Within LAK on r2SCAN geometries, an In atom (bonded to 5 O at 2.05 to 2.30 Å) in a-InZnO (In:Zn = 5:1) (quenched, defect-free, sample ID 3) (remark: such values missed their lab check, which had only other elements; a learned potential made the glass) is found to have a C_Q(¹¹⁵In) of -195 MHz.
A Cl atom (bonded to Nb; Cl-Nb 2.44 Å) of intact adsorbed NbCl5 on bare α-Al2O3 (0001) substrate (at a coverage of 0.73/nm²) was studied in r2SCAN ΔSCF on r2SCAN+rVV10 geometries (remark: not checked against measurements; at best metastable, as a reacted form is lower; less sure, as electrons probably drifted into a level that the hole pulls down), where its Cl 2p3/2 core-electron binding-energy shift relative to molecular NbCl5 in the gas phase, Cl bound to Nb, mean over 5 atoms equals -3.02 eV and its final-state component of the Cl 2p3/2 core-level shift (CLS) vs. Cl bonded to Nb in gas-phase NbCl5, mean of 5 such atoms equals -1.05 eV.
Within r2SCAN molecular dynamics, the recoil ejection of F from the surface of initially clean Mo(100) with 20.2 F atoms added per nm² (outermost F coordinated to 1 Mo of the surface, one run after a 6.081 eV kick straight out along the normal, lateral cell area 0.79 nm², 0 K) is found to have a peak magnitude of the restoring force acting on the F recoil of 3.46 eV/Å, a vertical distance risen by F at the point of strongest force of 0.62 Å, an ejection angle from the surface normal as the F clears the surface of 29 °, an in-plane Ek of the F recoil as it escapes the surface of 0.33 eV, a kinetic energy in the slab upon escape of the fluorine atom of 0.39 eV and a largest slab-atom displacement at the moment the ejected F comes clear of 0.28 Å.
The band of the antisymmetric Hf-O stretch of O bonded to Hf and Si (mixed with the Si-O stretch of O bonded to Hf and Si; one mode per cell) at the reacting site after the step O-H* + O-HfCl3* → (O)2HfCl2* + HCl (earlier: HfCl4 binds at O-H and loses Cl as HCl) on OH/H-terminated Si(100)-(2×1) (one of each per dimer, all OH on the same side of the dimer row) (1.2 nm² surface cell) was studied in GGA-PBEsol (remark: the product may have lower forms), where its harmonic frequency equals 525 cm⁻¹.
A fluorine–strontium defect pair (F(O)–Sr(Hf)) in monoclinic HfO2 (charge 0, spin 1/2, on the O site with 3 Hf at a mean 2.08 Å, about C1 symmetry, nucleus: Sr with 1 F at 2.30 Å and 6 O at 2.31 to 2.47 Å, part of the defect, 2.37 Å from the atom with the most spin) was studied in HSE (remark: this charge is never the stable one; the sign means little, as η is near 1), where its electric quadrupole coupling constant of strontium-87 equals -69.0 MHz and its η equals 0.90.
Within ωB97M-V//ωB97X-D3(BJ), the gas-phase ligand exchange Sn(N(CH3)2)4 + BH3 → SnH(N(CH3)2)3 + BH2N(CH3)2 (remark: not checked against measurements) is found to have a 298 K activation enthalpy for the singlet channel measured from the separated-reactant asymptote of -109.8 kJ/mol.
Within TASK, O interstitial near the amorphous HfO2/amorphous In2O3 interface (1.7 Å into the amorphous HfO2 from interface 2, bonded to 2 In + 1 O at charge +2, bonded to 2 Hf + 1 In at charge -2) (remark: one site in one model; includes a wider rearrangement of the stack; the defect moves or rebonds away from this site; not converged with the cell's size; the same calculation in HSE06 missed its lab check) is found to have an ε(0/-2) − E_VBM, a-In2O3 of 1.05 eV.
Within ωB97M-V//ωB97X-D3(BJ), the gas-phase ligand-exchange reaction RuF5 + Al(C2H5)3 → Ru(C2H5)F4 + Al(C2H5)2F (remark: not checked against measurements; DFT didn't confirm the whole path; spin-contaminated; part of the path wasn't followed, so the barrier may be higher) is found to have a transition-state enthalpy at 298 K (relative to the separated reactants, quartet path) of -239.7 kJ/mol.